Crystal & Space group & Functional & Largest atomic moment [μB] & Magnetisation [T] & Size of the spin polarisation at Fermi level [%] & Lead of parallel spins over the best other order [meV per magnetic atom] \\
\hline
Mn$_2$VN$_4$ & No. 227 & r2SCAN & 2.81 & 1.17 & 75 & 45 \\